Computed values

Q: What does r2SCAN with semicore states give for the 6 Ga atoms in amorphous In-Ga-Zn oxide (In:Ga:Zn = 10:1:1) (defect-free, quenched sample 3) (remark: such values missed their lab check; a learned potential made the glass)?
A: The mean size of the quadrupole coupling C_Q of ⁷¹Ga (over all) is 12.9 MHz and the mean size of the quadrupole coupling C_Q of ⁷¹Ga (over the 3 bonded to 5 O) is 12.0 MHz.

Q: What does scalar-relativistic MP2 give for an isolated pair of neutral O and Ge atoms (lowest electronic state found, relative to the separate atoms) (remark: not checked against measurements)?
A: The interaction energy (1 Å apart) is 30.28 eV, the interaction energy (1.1 Å apart) is 13.28 eV, the interaction energy (1.2 Å apart) is 3.254 eV, the interaction energy (1.3 Å apart) is -2.430 eV and the interaction energy (1.4 Å apart) is -5.463 eV.

Q: What does r2SCAN with half a core hole give for an O atom (neighbours In at 2.05 Å (which has 5 O), In at 2.06 Å (5 O), In at 2.19 Å (6 O)) in a-InGaZnO4 (defect-free quenched configuration #4, spectral broadening 1 eV, measured ZnO peak used as the energy calibration standard) (remark: such values missed their lab check; a learned potential made the glass)?
A: The onset of the O K-edge absorption (where the cross-section reaches 0.25 Mb) is 530.93 eV, the centroid of the O K-edge absorption (over 528 to 548 eV) is 538.43 eV, the peak energy of the O K-edge absorption (1st of 2 peaks) is 533.2 eV and the peak energy of the O K-edge absorption (2nd of 2 peaks) is 537.3 eV.

Q: What does rev-vdW-DF2 give for BN(ads) on CoSi(100) with Co/Si termination (remark: this method missed its lab check)?
A: The formation energy (against BH3(g), NH3(g) and H2(g)) is -0.51 eV.

Task: estimate the DFT-LDA result for Ruddlesden-Popper Sr2TiO4 ((001) film at +1% biaxial strain, space group I4/mmm) (remark: not checked against measurements).
Answer: strain energy relative to the stress-free cell 17.0 meV per formula unit and mean in-plane stress (positive if tensile) 2.9 GPa

Task: estimate the DFT (r2SCAN) result for Mg on Hf's site next to a vacancy of O in HfZrO4 (Pc) (polar orthorhombic phase, Hf and Zr in alternate (001) planes, charge -2, on the O site with 2 Hf at 2.13 to 2.25 Å and 2 Zr at 2.13 to 2.26 Å, atom: Hf with 6 O at 2.06 to 2.21 Å, 2.1 Å from the defect) (remark: the vacancy's electrons may be shared out unevenly).
Answer: Bader charge of Hf (ground state) 2.13 e and change in the Bader charge of Hf (from the perfect crystal) -0.53 e

Q: What does transition-state theory on HSE06-D3(BJ)//r2SCAN+rVV10 give for SiH3Cl adsorbed on dehydrated amorphous SiO2 with 1.4 free OH groups per nm² and strained, exposed Si atoms (slab cell with a surface area of 1.45 nm²) (remark: not checked against measurements; one patch of a glass that a learned potential made; the slab has a lower form)?
A: The Arrhenius activation energy of molecular desorption (250 °C) is 0.43 eV, the log10 of the rate constant of molecular desorption in s⁻¹ (150 °C) is 10.6, the log10 of the rate constant of molecular desorption in s⁻¹ (250 °C) is 11.6, the log10 of the rate constant of molecular desorption in s⁻¹ (350 °C) is 12.2 and the log10 of the rate constant of molecular desorption in s⁻¹ (450 °C) is 12.7.

Q: What does r2SCAN+rVV10 give for the reaction MoF6 → MoF5* + F* at a full inhibitor layer of (dimethylamino)trimethylsilane (bound by SiMe3(NMe2) + H* → SiC3H9* + C2H7N; 2.7 per nm²) on a-Al2O3 with a surface OH coverage of 7.2 per nm² (slab cell with a surface area of 1.11 nm²) (remark: one patch of a glass that a learned potential made; the slab has a lower form)?
A: The Bader charge of the reacting Al atom at the transition state is 2.59 e, the Bader charge of the reacting O atom at the transition state is -1.31 e, the Bader charge of the reacting Mo atom at the transition state is 3.11 e and the Bader charge of the reacting F atom at the transition state is -0.88 e.

Task: estimate the DFT (r2SCAN) result for wurtzite-type AlN with magnesium substituted on 8.33% and zirconium on 8.33% of the cation sites ((0001) epitaxial film, 0% biaxial strain, alloy modeled by one Al40Mg4Zr4N48 SQS) (remark: not checked against measurements).
Answer: longitudinal sound speed along c at open circuit 9.85 km/s

Task: estimate the r2SCAN+rVV10 result for wurtzite ZnO with Be on 8.33% of the cation sites ((0001) film at +1% biaxial strain, one quasi-random Zn44Be4O48 cell) (remark: this method missed its lab check).
Answer: optical permittivity perpendicular to c 4.20 and optical permittivity along c 4.23

Q: What does binary-encounter-Bethe (BEB) theory on Hartree-Fock orbitals with an ωB97M-V threshold give for gaseous AlMe(AsH3) (name: (arsine)(methyl)aluminium) (remark: not checked against measurements)?
A: The total electron-impact ionization cross section at 8 eV is 0.387 Å², the total electron-impact ionization cross section at 10 eV is 1.35 Å², the total electron-impact ionization cross section at 12 eV is 2.35 Å², the total electron-impact ionization cross section at 15 eV is 4.04 Å², the total electron-impact ionization cross section at 20 eV is 7.15 Å² and the total electron-impact ionization cross section at 30 eV is 10.6 Å².

Q: What does PBE0-D3(BJ)//ωB97X-D3(BJ) give for the gas-phase reaction Si(CH3)3(NHSi(CH3)3) + Si(OH)(CH3)(OSiH3)2 → Si(CH3)(OSiH3)2(OSi(CH3)3) + Si(CH3)3(NH2) (second reactant: a molecular model of a silanol beside a methyl; surface modeled: a low-k organosilicate) (remark: not checked against measurements)?
A: The activation enthalpy at 298 K (from separated reactants, singlet path) is 54.8 kJ/mol.

Task: estimate the DFT-LDA result for wurtzite Al0.67Sc0.33N with La on 8.33% of the cation sites (stress-free, one quasi-random Al28Sc16La4N48 cell, single domain) (remark: not checked against measurements).
Answer: elastic constant C11 251 GPa, elastic constant C12 143 GPa, elastic constant C13 128 GPa, elastic constant C33 203 GPa and elastic constant C44 79 GPa

Q: What does r2SCAN with HSE06 band edges give for a chlorine dopant on a phosphorus site (Cl_P) in gallium phosphide (GaP) (remark: a charge may not be stable; such peaks were too low in GaN)?
A: The emission peak if radiative (hole capture at charge +1) is 1.33 eV.

Q: What does hybrid DFT (HSE06) give for a chlorine dopant on a selenium site (Cl_Se) in 2H-molybdenum diselenide (remark: not converged with the cell's size; this method missed its lab check on levels)?
A: The zero phonon line (hole capture at charge 0) is 0.92 eV, the relaxation energy (hole capture at charge 0) is 0.15 eV, the mean phonon energy (hole capture at charge 0) is 28 meV, the lower bound on the Huang Rhys factor (hole capture at charge 0) is 5.5, the classical barrier to nonradiative capture (hole capture at charge 0) is 0.97 eV and the emission peak if radiative (hole capture at charge 0) is 0.77 eV.

Task: estimate the rev-vdW-DF2//r2SCAN+rVV10 result for the reaction [C6H13S]* + MoCl5 → Cl* + [C6H13S]MoCl4 at a full inhibitor layer of hexanethiol (bound by HexSH → C6H13S* + ½ H2; 5.6 per nm²) on clean (100) surface of TiN (slab cell with a surface area of 1.78 nm²) (remark: not checked against measurements; a higher saddle may lie on the way; from a constrained structure, not a true saddle).
Answer: transition-state energy (relative to the separated reactants) 2.09 eV

Q: What does hybrid DFT (HSE06) give for interstitial tungsten (W_i) in gallium arsenide (GaAs) (ground-state configuration in each charge state)?
A: The change in formation energy at a hydrostatic volume change of -1.5% (charge +2, Fermi level at the valence band top) is 83 meV, the change in formation energy at a hydrostatic volume change of +1.5% (charge +2, Fermi level at the valence band top) is -77 meV, the change in formation energy at -2% biaxial strain in the (001) plane in the most favourable orientation (charge +2, Fermi level at the valence band top) is 261 meV, the change in formation energy at +2% biaxial strain in the (001) plane in the most favourable orientation (charge +2, Fermi level at the valence band top) is 130 meV, the change in formation energy at -1% strain under uniaxial stress along [110] in the most favourable orientation (charge +2, Fermi level at the valence band top) is 138 meV and the change in formation energy at +1% strain under uniaxial stress along [110] in the most favourable orientation (charge +2, Fermi level at the valence band top) is 30 meV.

Q: What does r2SCAN on r2SCAN+rVV10 geometries give for a surface Al atom (bonded to 6 Ru and 3 Al, and to N, C and Co of the adsorbate; 0.2 Å below the adsorbate-free surface's top heavy atom) beside intact adsorbed Co(CO)3(NO) on bare RuAl (110) substrate (1.00 nm⁻² coverage) (remark: at best metastable, as a reacted form is lower)?
A: The Bader charge of Al (ground state) is 2.07 e and the Bader charge of Al (with the core hole, counting its charge) is 0.86 e.

Task: estimate the PBEsol + Boltzmann transport with a constant mean free path result for dibarium nitride (Ba2N) (R-3m) (after r2SCAN structural relaxation) (remark: the same calculation in r2SCAN missed its lab check; without dispersion, so weakly bound layers or chains may lie too far apart; so anisotropic that a polycrystal's value can lie far from the mean).
Answer: ordinary weak-field Hall coefficient at 295 K (negative if electron-like) (field along a) -10.5 ×10⁻¹⁰ m³/C, ordinary weak-field Hall coefficient at 295 K (negative if electron-like) (field along c) -0.516 ×10⁻¹⁰ m³/C and ordinary weak-field Hall coefficient at 295 K (negative if electron-like) (averaged over directions) -7.16 ×10⁻¹⁰ m³/C

Q: What does DD-PBE0 give for N on O's site in amorphous In-Ga-Zn oxide (In:Ga:Zn = 2:1:2) (at an O site originally bonded to Zn at 1.96 Å, In at 2.10 Å, In at 2.18 Å, In at 2.33 Å, Fermi level at the conduction band minimum, against ½N2 and ½O2) (remark: a learned potential made the glass; not checked against measurements, and a related check on crystals missed; a single hole may be bound too weakly; one site in one model; may include the glass's own relaxation)?
A: The formation energy (charge 0) is 4.75 eV.

Task: estimate the harmonic transition-state theory on RPBE//rev-vdW-DF2 result for Al(CH3)2I* → Al(CH3)2* + I* on Mo(110) (remark: the path may rise further; only an estimate, as no saddle converged; a reactant or product has no intact minimum).
Answer: log10 of the backward rate constant in s⁻¹ (300 °C, per site at unit coverages) -4.7

Task: estimate the optB88-vdW//rev-vdW-DF2 result for the reaction AlH3Cl* + Cu* → AlH2Cl* + CuH* on Cu(111) (remark: this method puts whole depositions too far uphill).
Answer: reaction energy (each species adsorbed separately) 0.22 eV

Q: What does DFT (r2SCAN) give for GaAs (space group F-43m) doped with C to 1.4×10²¹ cm⁻³ (6.25% substitution of Ga) (neutral dopants in a periodic supercell, undoped r2SCAN lattice parameters, without SOC) (remark: not checked against measurements; its carriers are neither clearly free nor bound)?
A: The shift of the valence band edge on doping (aligned at the host's cores) is -0.057 eV, the spectral weight kept by the valence band edge is 93 % and the share of the valence band edge on C is 1.1 %.

Q: What does rev-vdW-DF2 give for HCHO* → CH2* + O* on Ru(0001) (remark: not checked against measurements)?
A: The reaction energy (each species adsorbed separately) is -1.17 eV.

Q: What does LAK give for an oxygen vacancy in a TiN(001)/a-HfO2/TiN(001) electrode stack (interface 2, 2.2 Å from the electrode's outermost plane, site bonded to 3 Hf and 1 Ti, 8.6×10¹³ /cm²) (remark: one site in one model; the defect moves or rebonds away from this site)?
A: The number of Bader electrons that the electrode gains from the defect is 1.12.

Q: What does r2SCAN-D4//ωB97X-D3(BJ) give for the gas-phase dissociative electron attachment e⁻ + S(OMe)2 → S(OMe) + OCH3⁻ (remark: not checked against measurements)?
A: The thermochemical threshold energy at 0 K is 1.11 eV.

Q: What does DFT-LDA give for Ca,Mo-codoped polar orthorhombic ZrO2 (Pca2₁) with 3.12% Ca and 3.12% Mo on the cation sites (fully relaxed (zero stress), one Zr30CaMoO64 SQS realization, single ferroelectric domain, Voigt axes 1 ∥ long lattice vector and 3 ∥ P counted from fluorite) (remark: not checked against measurements)?
A: The elastic constant C44 is 83 GPa, the elastic constant C55 is 89 GPa and the elastic constant C66 is 124 GPa.

Task: estimate the LAK with a full core hole on r2SCAN geometries result for an O atom (neighbours Ga at 1.83 Å (which has 4 O), Ga at 1.87 Å (4 O), In at 2.30 Å (6 O)) in a-In–Ga–Zn–O with cation ratio In:Ga:Zn = 1:3:2 (defect-free quenched configuration #3, spectral broadening 1 eV, measured ZnO peak used as the energy calibration standard) (remark: such values missed their lab check; a learned potential made the glass).
Answer: onset of the O K-edge absorption (where the cross-section reaches 0.25 Mb) 532.46 eV, centroid of the O K-edge absorption (over 528 to 548 eV) 538.51 eV, peak energy of the O K-edge absorption (1st of 3 peaks) 534.8 eV, peak energy of the O K-edge absorption (2nd of 3 peaks) 537.6 eV and peak energy of the O K-edge absorption (3rd of 3 peaks) 540.6 eV

Q: What does rev-vdW-DF2 give for the surface reaction SiHI* → SiI* + H* on the Si-terminated MnP-type RhSi(011) surface (axes b < a < c) (remark: not checked against measurements)?
A: The reaction energy (each species adsorbed separately) is 0.15 eV.

Q: What does transition-state theory on ωB97M(2)//PBE0-D3(BJ) with Lindemann falloff give for the gas-phase reaction Rh(EtCp)(chd) → Rh(cyclo[CH2CHCHCHCHCH]) + cyclo[C(CH2CH3)CHCH2CHCH] (chd: 1,3-cyclohexadiene) (remark: the same calculation in ωB97M-V missed its lab check on main-group rates; the saddle lies below the separated products; a ground state's spin is unsure; a bond opens before this saddle, over an unknown barrier)?
A: The log10 of an upper bound on the rate constant in s⁻¹ (300 °C, in 100 Pa of N2) is -15.1.

Task: estimate the hybrid DFT (HSE06) result for As on Cd's site in wurtzite CdSe (P63mc) (remark: a charge may not be stable; a further charge may be stable).
Answer: highest stable charge 2 e

Task: estimate the optB88-vdW//rev-vdW-DF2 result for the reaction Al(EtCp)Cl2* → AlCl2* + (EtCp)* on Al/Ir-terminated IrAl(110) (remark: this method puts whole depositions too far uphill).
Answer: reaction energy (each species adsorbed separately) -0.08 eV